Simulation summary

According to DFT (r2SCAN), a Zn atom (bonded to 4 O; 3.35 Å from the defect) at an O vacancy holding two H (charge 0; as two H on metals; the missing O was bonded to 2 In and 2 Zn; nearest metals Zn at 1.8 Å, Zn at 2.0 Å, In at 2.2 Å, Ga at 3.4 Å and Ga at 3.5 Å) in amorphous InGaZnO4 (cooled at 270 K/ps) (remark: such values missed their lab check; a learned potential made the glass; includes a lasting rearrangement of the glass) has a C_Q (e²qQ/h) of ⁶⁷Zn of 24.9 MHz and an electric field gradient asymmetry parameter of 0.26.
At the HSE06 on r²SCAN geometries level, a Zn atom (bonded to 4 O at 1.91 to 2.05 Å) in a-InZnO (In:Zn = 1:3) (defect-free, melt-quenched sample 2) (remark: such values missed their lab check; a learned potential made the glass) shows a C_Q (e²qQ/h) of ⁶⁷Zn of -20.1 MHz.
According to DFT (r2SCAN), a Zn atom (bonded to 5 O at 1.92 to 2.44 Å) in amorphous In-Ga-Zn oxide (In:Ga:Zn = 1:1:2) (defect-free, quenched sample 2) (remark: such values missed their lab check; a learned potential made the glass) has a C_Q (e²qQ/h) of ⁶⁷Zn of 21.1 MHz and an electric field gradient asymmetry parameter of 0.41.
According to DFT (r2SCAN), a Zn atom (bonded to 4 O at 1.92 to 2.25 Å) in a-GaZnO (Ga:Zn = 1:1) (defect-free, melt-quenched sample 2) (remark: such values missed their lab check; a learned potential made the glass) has a C_Q (e²qQ/h) of ⁶⁷Zn of 29.7 MHz and an electric field gradient asymmetry parameter of 0.44.
According to HSE06 on r²SCAN geometries, a Zn atom (bonded to 4 O; 3.50 Å from the defect) at an O vacancy (charge 0; the missing O was bonded to 1 In, 1 Ga and 1 Zn; nearest metals Ga at 1.7 Å, In at 1.8 Å, Zn at 2.5 Å, Zn at 3.3 Å and Zn at 3.5 Å) in In-Ga-Zn oxide (amorphous, 1:3:6 metal atomic ratio) (remark: such values missed their lab check; a learned potential made the glass) has a C_Q (e²qQ/h) of ⁶⁷Zn of 23.1 MHz.
At the HSE06 on r²SCAN geometries level, a Zn atom (bonded to 4 O; 3.74 Å from the defect) at interstitial H (charge -1; as a hydroxyl; nearest metals Ga at 2.5 Å, Ga at 2.6 Å, Zn at 2.7 Å, Zn at 2.7 Å and Zn at 3.0 Å) in amorphous In-Ga-Zn oxide (In:Ga:Zn = 2:1:2) (remark: such values missed their lab check; a learned potential made the glass; it may ionize in a larger cell; metals trap two of the electrons, and in HSE06 such forms are almost never as stable as charge +1; includes a lasting rearrangement of the glass) shows a C_Q (e²qQ/h) of ⁶⁷Zn of -17.9 MHz.